{"formula": "Ca2PdPt2", "sg": "Immm, orthorhombic", "xc": "r²SCAN", "V/N [A^3/atom]": 20.9}
{"formula": "KAlTe2", "sg": "I4/mcm", "case": "(211) surface", "xc": "r2SCAN+rVV10", "specific surface energy [J/m²]": 0.38}
{"formula": "Hf3Lu4O12", "sg": "P-1, triclinic", "xc": "r²SCAN", "shear elastic modulus [GPa]": 83, "E-modulus [GPa]": 217}
{"formula": "trinickel silicide (211)", "sg": "Pm-3n, cubic", "case": "treated as non-magnetic", "xc": "r²SCAN", "remark": "perhaps lowered by a distortion", "specific surface energy [J/m²]": 1.56}
{"formula": "Cu4NaSe3", "sg": "P4/mmm, tetragonal", "xc": "r²SCAN", "heat of formation [eV/atom]": -0.38}
{"formula": "CdInSr", "sg": "C2/m, monoclinic", "xc": "r²SCAN", "heat of formation [eV/atom]": -0.52}
{"formula": "HfW7", "sg": "Im-3m, cubic", "xc": "r²SCAN", "V/N [A^3/atom]": 16.3}
{"formula": "chalcopyrite As2BeGe", "case": "temperature: 300", "xc": "Boltzmann equation in the hybrid HSE06", "average lattice thermal conductivity at room temperature from the Boltzmann transport equation (HSE06) [W m-1 K-1]": 50.65, "lattice thermal conductivity along the least conductive direction at room temperature (BTE, HSE06) [W m-1 K-1]": 49.99, "κ_ph anisotropy ratio (max/min, 300 K, HSE06-BTE)": 1.02, "mean ratio of phonon linewidth to phonon frequency at room temperature from the Boltzmann equation with HSE06 force constants [%]": 0.23, "κ_C/(κ_P + κ_C) at room temperature (phonon BTE, HSE06) [%]": 0.29}
{"formula": "HfNbC2", "sg": "R-3m", "case": "wavelength: 633, thickness: 10", "xc": "r2SCAN, for the best-conducting or the mean polarisation", "remark": "above a zero of ε1 at 1.76 eV that is too damped to count", "lowest plasmon excitation energy (polarization-averaged or polarized along the best-conducting direction) [eV]": 17.80}
{"formula": "eta-Fe3Mo3N", "xc": "r²SCAN", "magnetic moment [Bohr magnetons per atom]": 1.20}
{"formula": "alpha-titanium monoxide", "xc": "r²SCAN", "shear elastic modulus [GPa]": 122, "E-modulus [GPa]": 305}
{"formula": "O7Sc2Ti2", "sg": "C2/m, monoclinic", "xc": "an optimally tuned hybrid", "calculated bandgap energy [eV]": 6.19}